crystal & symmetry & system & method & remark & result \\
\hline
zircon (ZrSiO$_4$) & - & $\mathrm{Cl_{i}}$ & DD-RSH-CAM & a lower state may be missing; the carriers may be the host's own; a charge may not be stable; this method missed its lab check & (-1/-2) charge transition level above the VBM 7.12 eV; (-1/-2) charge transition level below the CBM 0.88 eV \\
α-quartz germanium dioxide & - & $\mathrm{Al_{Ge}}$, net spin 2 μB at charge +1 and 1 μB at charge 0, in a metastable form at charge 0 & DFT (r2SCAN) & one charge would lose its carrier to a band; this method missed its lab check & (+1/0) charge transition level above the VBM -0.09 eV; (+1/0) charge transition level below the CBM 4.31 eV \\
indium phosphide (InP) & - & $\mathrm{Pd_{In}}$, net spin 3 μB at charge 0 and 2 μB at charge -1 & hybrid DFT (HSE06) & the spin is unsure & (0/-1) charge transition level above the VBM 0.68 eV; (0/-1) charge transition level below the CBM 0.67 eV \\
monoclinic hafnium oxide & P2$_1$/c, #14 & $\mathrm{H_{i}}$–$\mathrm{O_{i}}$, net spin 1 μB at charge +2 and 0 μB at charge +1, in a metastable form at charge +1 & DD-r²SCAN & the pair isn't bound at some charges; one charge is only metastable & (+2/+1) charge transition level above the VBM 1.26 eV; (+2/+1) charge transition level below the CBM 5.32 eV \\
alpha-Al2O3 & R-3c & Cl on O's site next to a vacancy of Al, in its lowest form at each charge & hybrid DFT (HSE06) & not checked against measurements & (-1/-2) charge transition level above the VBM 2.07 eV; linear pressure coefficient of ε(-1/-2) − E$_{VBM}$ 9 meV/GPa; linear pressure coefficient of E$_{CBM}$ − ε(-1/-2) 43 meV/GPa \\
IGZO (InGaZnO$_4$) & P2/m, #10 & $\mathrm{Si_{Ga}}$–$\mathrm{V_{In}}$, with its cations ordered, on the In site with 6 O neighbours at a mean 2.19 Å, net spin 2 μB at charge 0 and 1 μB at charge -1 & DFT (r2SCAN) & one charge is never the lowest (negative U); the same atoms are lower as another defect; this method missed its lab check & (0/-1) charge transition level above the VBM 0.21 eV; (0/-1) charge transition level below the CBM 1.58 eV \\
InAlP$_2$ & P-4m2, #115 & $\mathrm{Sb_{In}}$ & G0W0 from r²SCAN + r²SCAN relaxation energies & not converged with the cell's size; not checked against measurements & (+2/+1) charge transition level above the VBM 1.01 eV; (+1/0) charge transition level above the VBM 1.45 eV \\
aluminum arsenide (AlAs) & - & $\mathrm{Mn_{Al}}$, in its lowest form at each charge & hybrid DFT (HSE06) & not checked against measurements & (0/-1) charge transition level above the VBM 0.36 eV; linear pressure coefficient of ε(0/-1) − E$_{VBM}$ 10 meV/GPa; linear pressure coefficient of E$_{CBM}$ − ε(0/-1) -31 meV/GPa \\
one extra W atom in amorphous SiC:H containing 42% H & - & mean over cells' lowest sites & DD-PBE0 on r²SCAN geometries & not checked against measurements; the glass is a bond-switching model; charge or spin leaves the guest in some cells; inside a band & (+3/+2) charge transition level above the VBM -0.21 eV \\
gallium phosphide (GaP) & - & $\mathrm{Ce_{Ga}}$ & DD-RSH-CAM & less sure for a partly filled d or f shell; not checked against measurements & (+1/0) charge transition level above the VBM 0.37 eV; (+1/0) charge transition level below the CBM 1.94 eV \\
beta-silicon carbide & - & $\mathrm{Mo_{Si}}$, net spin 0 μB at charge +2 and 1 μB at charge +1 & DFT (r2SCAN) & this method missed its lab check & (+2/+1) charge transition level above the VBM 0.39 eV; (+2/+1) charge transition level below the CBM 1.33 eV \\
alpha-arsenic telluride & - & $\mathrm{Ba_{As}}$, on the 4i site with 3 Te neighbours at a mean 2.67 Å & DD-RSH-CAM & a lower state may be missing; a charge may not be stable; not converged with the cell's size; spin-orbit coupling matters here, and is left out; this method missed its lab check & (+1/-1) charge transition level above the VBM 0.01 eV; (+1/-1) charge transition level below the CBM 0.60 eV \\
Dy2O3 & Ia-3 & interstitial Ru & DD-RSH-CAM & a lower state may be missing; less sure for a partly filled d or f shell; a charge may not be stable; the carriers may be the host's own; the host's gap may be too wide; this method missed its lab check & (+5/+4) charge transition level above the VBM 0.67 eV; (+5/+4) charge transition level below the CBM 6.06 eV \\
HfZrO4 & Pc & Mg on Hf's site next to interstitial H, net spin 1 μB at charge 0 and 0 μB at charge -1, in a metastable form at charge -1 & hybrid DFT (HSE06) & one charge is never the lowest (negative U) & (0/-1) charge transition level above the VBM 0.96 eV; (0/-1) charge transition level below the CBM 4.65 eV \\
rhombohedral lanthanum aluminate & R-3c, #167 & $\mathrm{Ca_{Al}}$ & hybrid DFT (HSE06) & r2SCAN misplaces the host's 4f levels; a charge may not be stable; the carriers may be the host's own; the host's gap may be too narrow; not checked against measurements & (+1/0) charge transition level above the VBM 0.49 eV; (+1/0) charge transition level below the CBM 4.98 eV \\
alpha-quartz SiO2 & P3221 & F on O's site next to Zr on Si's site, in its lowest form at each charge & DD-r²SCAN & not checked against measurements & (+1/-1) charge transition level above the VBM 7.08 eV; linear pressure coefficient of ε(+1/-1) − E$_{VBM}$ 74 meV/GPa; linear pressure coefficient of E$_{CBM}$ − ε(+1/-1) 55 meV/GPa \\
an extra W atom in amorphous Zr2Al2O7 & - & mean over cells' lowest sites & DD-PBE0 on r²SCAN geometries & not checked against measurements; a learned potential made the glass & (+6/+5) charge transition level above the VBM 2.58 eV; (+5/+4) charge transition level above the VBM 3.37 eV; (+4/+2) charge transition level above the VBM 3.84 eV; (+2/+1) charge transition level above the VBM 4.28 eV \\
Zn$_4$SeS$_3$ & P-43m, #215 & $\mathrm{Sb_{Zn}}$, an ordered alloy & hybrid DFT (HSE06) & the host's gap may be too narrow & (+1/0) charge transition level above the VBM 2.12 eV; (+1/0) charge transition level below the CBM 0.91 eV; (0/-1) charge transition level above the VBM 2.69 eV; (0/-1) charge transition level below the CBM 0.34 eV \\
one additional Co atom in an amorphous SiOₓ network with x = 1.75 & - & mean over cells' lowest sites & PBEsol on r²SCAN geometries & not checked against measurements; the glass is a bond-switching model & (+2/+1) charge transition level above the VBM 0.16 eV; (+1/0) charge transition level above the VBM 1.11 eV \\
diamond cubic Si & Fd-3m & Al on Si's site next to Ga on Si's site, net spin 1 μB at charge -1 and 0 μB at charge -2 & DFT (r2SCAN) & the pair isn't bound at some charges; this method missed its lab check & (-1/-2) charge transition level above the VBM 0.73 eV; (-1/-2) charge transition level below the CBM 0.04 eV \\
α-gallium oxide & - & $\mathrm{As_{O}}$ & DD-RSH-CAM & an unsure finite-size correction; the carriers may be the host's own; a charge may not be stable; the host's gap may be too wide; this method missed its lab check & (+7/+5) charge transition level above the VBM 1.48 eV; (+7/+5) charge transition level below the CBM 4.42 eV \\
C on Te's site beside a vacancy of Te in the same plane in free-standing monolayer 2H-MoTe2 & - & - & dielectric-dependent range-separated hybrid r²SCAN & such values missed their lab check & (+1/0) charge transition level above the VBM 0.20 eV; (+1/0) charge transition level below the CBM 1.70 eV; ε(+1/0) vs. vacuum -5.20 eV; (0/-1) charge transition level above the VBM 1.14 eV; (0/-1) charge transition level below the CBM 0.76 eV; ε(0/-1) vs. vacuum -4.26 eV \\
cubic BAs & F-43m & Ni on B's site, in its lowest form at each charge & DD-r²SCAN & not checked against measurements & (0/-1) charge transition level above the VBM 0.67 eV; linear pressure coefficient of ε(0/-1) − E$_{VBM}$ 2 meV/GPa; linear pressure coefficient of E$_{CBM}$ − ε(0/-1) -9 meV/GPa \\
interstitial Tl atom in fluorinated silicate glass (SiOF) containing 7% F & - & mean over cells' lowest sites & DD-PBE0 on r²SCAN geometries & not checked against measurements; the glass is a bond-switching model & (+1/0) charge transition level above the VBM 8.23 eV \\
magnesium aluminate spinel & Fd-3m, #227 & $\mathrm{Ta_{i}}$ & DD-RSH-CAM & a lower state may be missing; spin-orbit coupling matters here, and is left out; less sure for a partly filled d or f shell; the host's gap may be too wide; this method missed its lab check & (+1/0) charge transition level above the VBM 7.65 eV; (+1/0) charge transition level below the CBM 1.58 eV \\
cubic aluminum phosphide & - & $\mathrm{Ag_{i}}$ & HSE06 + a hydrogenic model with r²SCAN's band mass & a lower state may be missing; less sure for a partly filled d or f shell; this method missed its lab check & (+1/0) charge transition level above the VBM 2.23 eV; (+1/0) charge transition level below the CBM 0.05 eV \\
an extra W atom in amorphous SiO2 of ordinary density, built by bond switching & - & mean over cells' lowest sites & DD-PBE0 on r²SCAN geometries & not checked against measurements; the glass is a bond-switching model & (+3/+2) charge transition level above the VBM 3.11 eV \\
InAl$_3$P$_4$ & P-43m, #215 & $\mathrm{Cd_{Al}}$, an ordered alloy & r²SCAN with HSE06 band edges + a polaron self-interaction correction & may be too deep; the host's gap may be too narrow; this method missed its lab check & (0/-1) charge transition level above the VBM 0.40 eV; (0/-1) charge transition level below the CBM 2.00 eV \\
GaAl3P4 & P-43m & Ir on Al's site, an ordered alloy & G0W0 from r²SCAN + r²SCAN relaxation energies & spin-orbit coupling matters here, and is left out; less sure for a partly filled d or f shell; a doubtful quasiparticle; not converged with the cell's size; not checked against measurements & (+1/0) charge transition level above the VBM 1.14 eV \\
Al$_7$BN$_8$ & Cm, #8 & $\mathrm{Cr_{Al}}$, an ordered alloy, on the 4b site with 4 N neighbours at a mean 1.90 Å & r²SCAN with HSE06 band edges & less sure for a partly filled d or f shell; an unsure finite-size correction; the host's gap may be too narrow; this method missed its lab check & (+3/+2) charge transition level above the VBM 0.74 eV; (+3/+2) charge transition level below the CBM 4.34 eV \\
beta-Si3N4 & P63/m & C on Si's site next to Ge on Si's site, net spin 0 μB at charge 0 and 1 μB at charge -1, in a metastable form at charge 0 & HISS & this method missed its lab check & (0/-1) charge transition level above the VBM 4.51 eV; (0/-1) charge transition level below the CBM 2.11 eV \\
interstitial Ru inside the layer in free-standing monolayer 2H-WSe2 & - & - & dielectric-dependent range-separated hybrid r²SCAN & the same atoms are lower as another defect; such values missed their lab check & (+1/0) charge transition level above the VBM 0.38 eV; (+1/0) charge transition level below the CBM 2.19 eV; ε(+1/0) vs. vacuum -5.38 eV; (0/-1) charge transition level above the VBM 1.57 eV; (0/-1) charge transition level below the CBM 1.00 eV; ε(0/-1) vs. vacuum -4.19 eV \\